First-principles data

Compound, System, Method, Remark, Length of the newly formed Zr–O bond in the product [Å]
a-InGaZnO4 surface with an areal OH density of 6.9 × 10¹⁴ cm⁻², "reaction O-H* + ZrCl4 → O-ZrCl3* + HCl (first ligand exchange), in-plane supercell area of 1.16 nm²", r²SCAN+rVV10, one patch of a glass that a learned potential made; other bonds change too, 1.91